Calculated properties

bare W(110), one impact of a neutral 25 eV Cl atom, incident along the normal, on a line that passes 0.87 Å from W at the top and 0.84 Å from W 2.1 Å below the top, slab at 0 K / r²SCAN molecular dynamics (remark: not checked against measurements; one trajectory, not a mean) / kinetic energy retained by the reflected chlorine 14.20 eV / kinetic energy of reflected chlorine normalised to its impact energy (E/E0) 56.8 % / angle of emergence of the backscattered Cl from the normal 48 ° / angular deflection of the scattered chlorine from its initial direction 132 °
adsorbate-free Ru(0001), one impact of a neutral 25 eV Cl atom, θi = 0° from the normal, aim point 0.1 Å off the topmost Ru, impact parameter b = 0.10 Å (top Ru) and 1.48 Å (Ru, 2.0 Å deep), T_slab = 0 K / r²SCAN molecular dynamics (remark: not checked against measurements; one trajectory, not a mean) / kinetic energy retained by the reflected chlorine 5.48 eV / kinetic energy of reflected chlorine normalised to its impact energy (E/E0) 21.9 % / angle of emergence of the backscattered Cl from the normal 18 ° / angular deflection of the scattered chlorine from its initial direction 162 °